[evGW0@PBEsol] Cl (chlorine) in #64: calculated band-gap energy = 4.89 eV
[HSE06] intermetallic FeRhCo2 in #123: calculated band-gap energy = 0.00 eV
[PBEsol] intermetallic Fe3CoPtNi7 in #47, (001) in-plane biaxial strain of +0.5%: calculated band-gap energy = 0.00 eV
[HSE06] Mg2Cd5Te7 in R3m, +1.5% biaxial strain in the (0001) plane: calculated band-gap energy = 1.73 eV
[r²SCAN] intermetallic Y2ScRu9 in #166, lattice parameters set to Y2ScFe9 values: calculated band-gap energy = 0.00 eV
[EV93] indium gallium aluminum nitride (InGa3Al4N8) in #156, uniaxial strain ε = +0.75% along [0001]: calculated band-gap energy = 1.60 eV
[r²SCAN] intermetallic Mn4Pt2CuAg in #21, (001) in-plane biaxial strain of +1%: calculated band-gap energy = 0.00 eV
[DD-RSH-CAM] Li5NBr2 in #71, (001) in-plane biaxial strain of +1.5%: calculated band-gap energy = 4.34 eV
[HSE06+D3(BJ)] Al2ZnGeO6 in #164: calculated band-gap energy = 0.64 eV
[HISS] intermetallic BaCa2Zn11 in #71, +1.12% [001]/[100] shear strain: calculated band-gap energy = 0.00 eV
[PBEsol+SOC] magnesium lanthanum vanadium oxide (MgLa2VO6) in #148: calculated band-gap energy = 0.00 eV
[MS-PBEl] intermetallic Ba2SrAg3In9 in #42: calculated band-gap energy = 0.00 eV